Calculated properties

r2SCAN+D4+SOC gives Xe (P63/mmc) a total energy with respect to the face-centered cubic phase of 0.00 meV per atom. LDA (VWN) gives cubic krypton (Im3̄m, cubic) (remark: doubtful: it includes the strain energy of another functional's geometry) a total energy with respect to the face-centered cubic phase of 3.62 meV per atom.